According to LAK on r2SCAN geometries, an In atom (neighbours O at 2.02, 2.03, 2.08 and 2.12 Å; nearest metal Zn at 3.18 Å; 5.23 Å from the defect) at an O vacancy (charge +1; the missing O was bonded to 2 In and 1 Ga; nearest metals Ga at 1.8 Å, In at 2.0 Å, In at 2.5 Å, Ga at 3.5 Å and In at 3.5 Å) in amorphous phase of InGaZnO4 (270 K/ps quench) (remark: not checked against measurements; a learned potential made the glass; the isotropic part lacks core polarization; this form is never the stable one in HSE06) has an isotropic ¹¹⁵In hyperfine coupling of 64.1 MHz, a principal ¹¹⁵In hyperfine value (smallest in size) of 60.8 MHz, a principal ¹¹⁵In hyperfine value (middle in size) of 61.1 MHz and a principal ¹¹⁵In hyperfine value (largest in size) of 70.5 MHz.

At the HSE06 on r2SCAN geometries level, an In atom (neighbours O at 2.04, 2.06, 2.14, 2.28 and 2.30 Å; nearest metal Ga at 3.29 Å; 5.08 Å from the defect) at an O vacancy (charge +1; the missing O was bonded to 1 In and 2 Ga; nearest metals Ga at 2.1 Å, Ga at 2.5 Å, In at 2.6 Å, In at 3.3 Å and Ga at 3.3 Å) in amorphous In-Ga oxide (In:Ga = 2:1) (remark: not checked against measurements; a learned potential made the glass; it may ionize in a larger cell; this method's Ga and In couplings were 30 to 70% too small in two measured radicals; the isotropic part lacks core polarization; this form is never the stable one in HSE06) shows an isotropic ¹¹⁵In hyperfine coupling of 254 MHz, a principal ¹¹⁵In hyperfine value (smallest in size) of 250 MHz, a principal ¹¹⁵In hyperfine value (middle in size) of 250 MHz and a principal ¹¹⁵In hyperfine value (largest in size) of 261 MHz.